scalar-relativistic LDA predicts that an isolated S⁰–Nb⁰ atom pair (most stable electronic state found, E = 0 for the dissociated atoms) (remark: not checked against measurements) has an interaction energy ΔE$_{int}$ at 1.8 Å of -4.730 eV and an interaction energy ΔE$_{int}$ at 2 Å of -6.573 eV.

scalar-relativistic Hartree-Fock gives an isolated H⁰–O⁰ atom pair (most stable electronic state found, E = 0 for the dissociated atoms) (remark: not checked against measurements) an interaction energy ΔE$_{int}$ at 0.05 Å of 1739.9 eV, an interaction energy ΔE$_{int}$ at 0.07 Å of 1127.7 eV, an interaction energy ΔE$_{int}$ at 0.1 Å of 692.6 eV, an interaction energy ΔE$_{int}$ at 0.125 Å of 500.8 eV, an interaction energy ΔE$_{int}$ at 0.15 Å of 378.1 eV and an interaction energy ΔE$_{int}$ at 0.2 Å of 231.5 eV.